a mean-field microkinetic model on optB88-vdW//rev-vdW-DF2 (worse than guessing on published processes) run on thermally driven ALD of NiAl on (100)-oriented, Al-terminated NiAl with the pulse sequence Ni(CH2CHCH2)2 → AlH3(N(CH3)3), doses: 10 Pa for 2 s then 100 Pa for 10 s, with 5 s purges (remark: this model missed its lab check; growth from the precursor alone may be false; the model has no sink for the precursor's carbon, so any that stays limits growth; saturation is unsure, as dense layers rebuild the surface; the cycles deposit an excess of the co-reactant's metal, off the film's composition, with solid Al4C3 favoured; the co-reactant alone keeps depositing its own metal) finished: net Al growth per cycle (300 °C) = 3e+06 atoms/nm², net Ni growth per cycle (300 °C) = 2.8 atoms/nm²